| Crystal | Symmetry | Case | Theory | DOS within ~0.4 eV of E_F [states/eV per atom] |
|---|---|---|---|---|
| Co3Si | P63/mmc | Ti substituting for Si, 1 in 6 | optB88-vdW | 1.294 |
| trigonal TiWTa₄C₆ | P3m1, no. 156 | - | HISS | 0.233 |